Simulation summary

[HSE06] Li2PdCl6 (space group P-31m): computed Eg (direct) = 2.04 eV
[PBE] La₃IrIn (space group #221), (1 1 0) surface plane: specific surface energy = 0.52 J/m2
[VASP (PBEsol)] silver-doped ZnTe containing 32 mol% MgTe, with a dopant concentration of 10^17.3 cm⁻³, grown at 600 °C and anion share 1: common logarithm of the number of holes per cubic centimeter = 17.44, thermodynamic supersaturation = -0.748 eV
[r2SCAN+rVV10] 2H-AgInO2 (space group P63/mmc): formation energy from the elements = -1.27 eV per atom